orthorhombic YScGaN3 (Imm2); PET-OMat-S (machine-learned potential); formation energy -1.2 eV/atom
GeSi5C6 (P3m1); GGA-PBE; formation energy -0.2 eV/atom
orthorhombic BVO4 (Cmmm); GGA-PBEsol; formation energy -1.8 eV/atom
Cs2BiSbO4 (P1); MACE-MPA-0+D3(BJ) (machine-learned potential); shear modulus (Hill average) 12.09 GPa; Young's modulus (Hill average) 31.05 GPa; highest zone-centre vibration of the computed cell 578.8 cm⁻¹; energy relative to the C2 order with 100% unlike pairs 0.949 meV/atom; Poisson's ratio (Hill average) 0.284; longitudinal speed of sound in a polycrystal 2.636 km/s
CdH2O2, sheet; HSE06@PBE; calculated smallest direct gap 3.902 eV
orthorhombic NiCuZn2 (Pmmm), under biaxial strain of +2.4% in the (010) plane, other dimensions fixed; GGA-PBE (remark: without LO-TO splitting); highest zone-center phonon 206 cm-1
orthorhombic GeSiO4 (C2221); GLLB-SC; calculated band gap 7.7 eV
rhombohedral boron subphosphide (R-3m), under biaxial strain of +2% in the (10-10) plane, other dimensions fixed; revPBE; calculated band gap 2.5 eV [measured: unstrained B6P (rhombohedral, R-3m): band gap = 3.4 eV (298 K, indirect)]